Sr$_{6}$Ca$_{2}$N$_{4}$Se (R3m, no. 160) (+1.6% biaxial strain in the (0001) plane, other dimensions held) was studied in PBEsol, where its lowest optical phonon frequency at Γ (imaginary shown as negative) equals 59.95 cm^-1.

Cd$_{5}$SSe$_{4}$ (I$\bar{4}$m2, no. 119) was studied in PET-MAD-S 1.6 (machine-learned potential), where its lowest optical phonon frequency at Γ (imaginary shown as negative) equals 34.69 cm^-1, its isotropic average of the lattice thermal conductivity tensor at 300 K equals 6.932 W/m-K, its 300 K lattice thermal conductivity (LTC) transverse to the c axis equals 7.325 W/m-K and its average κ$_{L}$ at 300 K (isotopically pure) equals 7.088 W/m-K.